With r2SCAN meta-GGA, we obtain for Pt9AuAl2 (P4/mmm) a R(450 nm) of 63 %, a R(550 nm) of 66 %, a R(633 nm) of 65 % and a R(650 nm) of 64 %.

With r2SCAN+rVV10, we obtain for KSbS2 (P2/c) a Sb–S nearest-neighbor distance of 2.43 Å and a K–S nearest-neighbor distance of 3.14 Å.

Calculations on LiCaN (Pnma) with r2SCAN meta-GGA yield an elastic tensor component C11 of 129 GPa, an elastic tensor component C12 of 43.1 GPa, an elastic tensor component C13 of 59.6 GPa, an elastic tensor component C22 of 148 GPa, an elastic tensor component C23 of 33.5 GPa and an elastic tensor component C33 of 128 GPa.

Calculations on Co4Tm5Si14 (P21/c) with r2SCAN meta-GGA yield a Bader partial charge averaged over Tm sites of 1.57 e, a Bader partial charge averaged over Co sites of -0.69 e and a Bader partial charge averaged over Si sites of -0.36 e.

With r2SCAN meta-GGA, we obtain for UTlO3F (P21/m) a mean atomic volume of 16.6 Å^3/atom.

Calculations on PbFCl-type CaHBr with r2SCAN meta-GGA yield a band gap E_g neglecting spin-orbit coupling (r2SCAN) of 4.45 eV.

With r2SCAN meta-GGA, we obtain for HfNiCuAl (P63mc) a density of states at the Fermi energy including spin-orbit interaction of 0.59 per eV per atom and a cohesive energy with SOC of 5.03 eV/atom.

Calculations on Sn3InMg4 (Pmmm) with r2SCAN meta-GGA yield an incompressibility of 50 GPa.

Calculations on Ga3Ni5La2 (Ibam) with r2SCAN meta-GGA yield a La 5d orbital occupancy per atom of 2.3, a mean energy of the filled lanthanum 5d states measured from the Fermi level of -2.68 eV, a La 4f orbital occupancy per atom of 0.2, a mean energy of the filled lanthanum 4f states measured from the Fermi level of -1.72 eV, a Ni 3d orbital occupancy per atom of 8.9 and a mean energy of the filled nickel 3d states measured from the Fermi level of -1.82 eV.

Calculations on Tl3KCs2F6 (C2/m) with r2SCAN meta-GGA yield an effective hole mass parallel to b of 2.4 m₀, an effective hole mass along a direction tilted 2° from the normal to the a–b plane of 8.5 m₀ and a hole effective mass m_h* at 2° from [100] of 29 m₀.

With GW (G₀W₀@r2SCAN), we obtain for AgReO4 (I41/a) a calculated energy band gap of 4.15 eV.

Calculations on InIBr2 (P-1) with r2SCAN+rVV10 shifted to the HSE06 gap yield a static refractive index n(0) of 2.09, an optical dielectric constant of 4.36, a real part of the complex refractive index at 589 nm of 2.18, a double refraction at long wavelengths of 0.083, an optical anisotropy Δn (589 nm) of 0.105 and an Abbe number of 15.